With PBEsol+DMFT, we obtain for a Re_Mn center in intermetallic Mn2Fe2Co in I4/mmm (1 of 10 replaced) a largest long-lived d-shell local moment in the paramagnetic state of 1.964 μB and a largest instantaneous d-shell moment m_inst of 2.465 μB. With DFT-PBEsol, we obtain for cesium potassium rubidium sulfide (Cs3K2RbS6) in Imm2 a vt (polycrystal) of 1.252 km/s and a Debye temperature from elastic wave velocities of 125.3 K. Calculations on intermetallic Ta2TiNb12 in I4/m with DFT-r2SCAN yield a density of states within about 0.4 eV of the Fermi energy of 1.381 states/eV per atom and a mixing enthalpy with respect to I4/m TiNb4 and I4/m TaNb4 of 0.852 meV atom⁻¹. With DFT-HSE06, we obtain for a neutral Hg_Sr center in strontium mercury oxide (SrHgO2) in R-3m (28-atom supercell) a calculated width of the largest electronic gap close to EF of 3.114 eV and a calculated energy gap between occupied and unoccupied states of 3.114 eV. Calculations on a Sb_S center in beta-HgS (1 of 16 replaced) with OFR2 yield a calculated energy gap between occupied and unoccupied states of 0.000 eV. Calculations on the (010) surface of La2CoPtO6 in P21/c (8.7 Å film) with DFT-HSE06 (remark: doubtful: it includes the strain energy of another functional's geometry) yield a surface energy σ of 1.35 J/m^2. Calculations on an I_Te center (site 1 of 3) in hafnium telluride (HfTe3) in P21/m (1 of 24 replaced) with rVV10 yield a density of states within about 0.4 eV of the Fermi energy of 0.336 states/eV per atom. Calculations on Cr substituting for Mg in rock-salt MgSe in Fm-3m (1 in 16) with optPBE-vdW yield a net spin magnetisation per cell of 4.002 μB and a largest single-site spin moment (m_max) of 3.616 μB. With PET-OMat-S (machine-learned potential), we obtain for the (010) surface of Cu3Nb2O8 in P-1 (14.4 Å film) (remark: not the ground state) a surface energy σ of 1.81 J/m^2. Calculations on the (001) face of La3NPBi in P21/m (t_film = 9.3 Å) with WC yield a WF of 2.54 eV. Calculations on the (010) surface of Y6NiBr10 in P-1 (8.1 Å film) with HISS yield a CBM depth below vacuum of 2.97 eV. Calculations on the (100) surface of Zr2InAl in I-4m2 (10.4 Å film) with DFT-PBEsol yield a surface energy σ of 1.72 J/m^2.